Computed values

MnIr5 intermetallic (Cmmm)
functional: GGA-PBEsol
B0: 341 GPa

Eu2NiPdZn2Al4 (Amm2)
functional: GGA-PBEsol
B0: 81 GPa

LaScO3 (lanthanum scandium oxide) (P2_1/m)
functional: GGA-PBEsol
B0: 102 GPa

Ga4Al3N7 (gallium aluminum nitride) (R3m)
functional: r²SCAN
B0: 259 GPa

Ba2MgP2 (Cmc21)
functional: PET-MAD-S 1.6 (machine-learned potential)
B0: 39 GPa

HgZn2Te3 (mercury zinc telluride) (Imm2)
functional: DFT-LDA
B0: 52 GPa

Nb4B2SnAs (P-6m2)
functional: GGA-PBEsol
B0: 182 GPa

Pd3Si2 (P-3m1)
functional: GGA-PBEsol
B0: 171 GPa

Ba2SrNAs (P4/mmm)
functional: GGA-PBEsol
B0: 45 GPa

TeSe5 (C2)
functional: GGA-PBEsol
B0: 30 GPa

MgSc3O (magnesium scandium oxide) (Pm-3m)
functional: optB88-vdW
B0: 87 GPa

ZrAl2Ga intermetallic (I4/mmm)
functional: r²SCAN
B0: 111 GPa

CaCuNiP2 (calcium copper nickel phosphide) (I-4m2)
functional: PET-OMat-S (machine-learned potential)
B0: 107 GPa

LaGaIn2O6 (lanthanum gallium indium oxide) (R-3)
functional: GGA-PBEsol
B0: 128 GPa

NaInS2 (I-42d)
functional: PET-OMAD-S (machine-learned potential)
B0: 27 GPa

Au7Cu intermetallic (Fmmm)
functional: PET-OMAD-S (machine-learned potential)
B0: 162 GPa

LiY4Zn2Al (R-3m)
functional: PET-OMAD-S (machine-learned potential)
B0: 51 GPa

YNiAl5 intermetallic (P4/mmm)
functional: GGA-PBEsol
B0: 97 GPa

Ti4Pt3Cu intermetallic (Pmmm)
functional: EAM (force field)
B0: 152 GPa

LiAgZnSiSe4 (I-4)
functional: HISS+SOC
B0: 50 GPa

GdHBr2 (P6_3/mmc)
functional: rVV10
B0: 31 GPa

Rh5Ge3 (Cmmm)
functional: GGA-PBEsol
B0: 226 GPa

Fe6CoNi2Pd3 intermetallic (C2/m)
functional: r²SCAN
B0: 179 GPa

CaSn2S3 (I4/mmm)
functional: GGA-PBEsol
B0: 61 GPa